crystal  space group  case  functional  remark  result  observed
C2 Hf1 Si1  #156  phosphorus atom occupying a carbon lattice site (site 3 of 6), 16.7% P doping  PW91  doubtful  calculated widest gap near the Fermi level 0.442 eV  -
(001)-oriented Ge-I surface  -  H-terminated 8.6 Å slab  DFT-HSE06  -  electron affinity 3.41 eV  -
permingeatite (Cu$_{3}$SbSe$_{4}$)  -  zinc atom occupying a copper lattice site (site 1 of 2), substituted fraction x = 1/12  PET-OMAD-S (machine-learned potential)  -  substitution energy -0.69 eV  -
Cl3 Sc1  #148  2D slab, N = 2 layers  DFT (LDA)  -  ionization energy 8.30 eV  -
Ge1 O8 Si3  #12  -  DFT-PBEsol  -  lattice constant a 8.487 Å; lattice constant b 5.474 Å; lattice constant c 4.255 Å  -
AgPdAl2  Fm-3m  (110) surface, 8.9 Å film  DFT-PBE  -  mean distance to the nearest neighbour 2.648 Å; distance between the film's outermost nuclei 7.514 Å; shortest distance between two atoms 2.535 Å  -
Co1 Fe1 O4  #10  -  DFT (LDA)  doubtful: it includes the strain energy of another functional's geometry  energy of formation -1.29 eV/atom  -
(001)-oriented Mn1 S2 surface  #227  thickness t = 7.0 Å  SevenNet-0 (machine-learned potential)  -  surface energy 0.33 J/m2  -
tetragonal Fe2B  I4/mcm  (101) surface, 4.8 Å film  DFT (LDA)  -  net moment 1.44 μB/atom  -
GeSb2Te4  R3m  sheet, 1 layer  SevenNet-l3i5 (machine-learned potential)  doubtful: it includes the strain energy of another functional's geometry  energy of formation -0.11 eV/atom  -
(110)-oriented Co1 Fe1 Pd2 surface  #47  thickness t = 4.4 Å  PW91  -  density of states within about 0.2 eV of the Fermi level 1.115 states/eV per atom; spin polarisation near the Fermi level -70.58 %; largest spin moment on one atom 3.255 μB  -
orthorhombic RuB$_{2}$  -  phosphorus atom occupying a boron lattice site, substituted fraction x = 1/16  DFT-PBEsol  -  lattice constant a 2.892 Å; lattice constant b 4.701 Å; lattice constant c 4.049 Å; mean distance from the doped site to its 3 nearest neighbours 2.034 Å; change in volume per atom 3.674 %  -
Al4 Ga1 Sb5  #160  -  DFT-PBEsol  -  hole mass (harmonic mean over directions) 0.129 m_e; shear modulus (Hill average) 29.25 GPa; Young's modulus (Hill average) 74.21 GPa; elastic constant C11 97.62 GPa; elastic constant C12 34.19 GPa  -
nickeline (NiAs)  #194  -  r2SCAN+rVV10  -  density of states within about 0.2 eV of the Fermi level 0.477 states/eV per atom; mean Fermi velocity 6.519 10⁵ m/s  -
B1 Ga1 N2  #156  -  DFT-PBEsol  -  static permittivity 10.5  -
Cd2 Se3 Sn1  #164  antimony atom occupying a tin lattice site, substituted fraction x = 1/4  DFT-PBE  -  density of states within about 0.4 eV of the Fermi level 0.135 states/eV per atom  -
Bi1 Sb1 Se1 Te2  #8  neutral vacant tellurium site (site 2 of 4), calculated in a cell of 30 atoms  HSE06@PBE  -  calculated widest gap near the Fermi level 0.507 eV; calculated gap between filled and empty levels 0.507 eV  -
F2 Na1 Rb1  #123  -  WC  doubtful: it includes the strain energy of another functional's geometry  energy of mixing from NaF and RbF in the Fm-3m structure 132.2 meV/atom  -
Ga1 In1 Te2  -  2D slab  DFT (LDA)  doubtful  ionization energy 5.45 eV  -
Cd2 Hg1 Te4 Zn1  #82  neutral tellurium-on-mercury antisite defect, calculated in a cell of 40 atoms  HSE06@PBE  -  calculated widest gap near the Fermi level 1.069 eV; calculated gap between filled and empty levels 1.069 eV  -
(11-20)-oriented Cd1 Hg1 S1 Se1 surface  #160  thickness t = 6.5 Å  DFT-r2SCAN  -  electron affinity 4.29 eV  -
Mg2BiVO6  Pnma  neutral V vacancy, 40-atom cell  DFT-HSE06  -  calculated gap between filled and empty levels 2.412 eV; net spin moment of the cell 1 μB; largest spin moment on one atom 0.493 μB  -
Co1 Cu1 Ni1  #107  -  DFT-r2SCAN  -  net moment 0.82 μB/atom  -
Ta2NbWAl12  Pmmm  neutral Al vacancy (site 5 of 6), 32-atom cell, from the pure elements  DFT-PBEsol  -  defect formation energy 1.58 eV  -
(110)-oriented Al1 Ga1 Mn2 surface  #47  thickness t = 13.0 Å  WC  -  work function 4.64 eV  -
In2 Se1 Te1  #186  2D slab, N = 2 layers  rev-vdW-DF2  -  calculated band gap 0.70 eV  -
(010)-oriented Cd2 S2 Se1 Zn1 surface  #44  thickness t = 6.1 Å  HSE06@PBE  -  electron affinity 3.60 eV  -
Co  Fm-3m  (311) surface, 13.8 Å film  DFT-PBE  -  work function 4.47 eV  Co (fcc, Fm-3m): work function = 5 eV
(100)-oriented Mn1 Na1 P1 surface  #129  thickness t = 9.4 Å  DFT (LDA)  -  density of states within about 0.2 eV of the Fermi level 0.576 states/eV per atom; spin polarisation near the Fermi level -44.41 %; largest spin moment on one atom 2.810 μB  -
cubic double perovskite Ba$_{2}$ZnWO$_{6}$  -  neutral vacant barium site, relative to the pure elements, supercell of 40 atoms  DFT-r2SCAN  -  defect formation energy 10.02 eV  -
(001)-oriented F3 Mg1 Na1 surface  #62  thickness t = 8.0 Å  r2SCAN+rVV10  -  surface energy 0.89 J/m2  -
Mn1 Ni6 Pd1  #123  zinc atom occupying a nickel lattice site (next to 4 Mn and 8 Ni), 16.7% Zn doping  SCAN  -  density of states within about 0.4 eV of the Fermi level 0.834 states/eV per atom; spin polarisation near the Fermi level -48.05 %; net spin moment of the cell 7.028 μB; largest spin moment on one atom 3.606 μB  -